DFT results

r²SCAN predicts that orthorhombic ZrNiAg2 [Cmcm] has a volume of 16.9 Å³ per atom.
r²SCAN predicts that tetragonal Cu2PtSi [I4/mcm] has a volume of 12.8 Å³ per atom.
r2SCAN+U+rVV10 predicts that rhombohedral NiCo2SnO6 [R3] has a volume of 9.7 Å³ per atom.
r²SCAN gives tetragonal TiCr2In [P4mm] a volume of 16.3 Å³ per atom.
r²SCAN gives orthorhombic Mg4Mn3Ga3 [Cmcm] a volume of 17.6 Å³ per atom.
r2SCAN+rVV10 predicts that trigonal SnMo3SiN5 [P-3] has a volume of 13.0 Å³ per atom.
r²SCAN predicts that tetragonal TaCrC [P4/nmm] has a volume of 11.9 Å³ per atom.
r2SCAN+rVV10 gives monoclinic Cr2Mo2Te5 [C2/m] a volume of 23.5 Å³ per atom.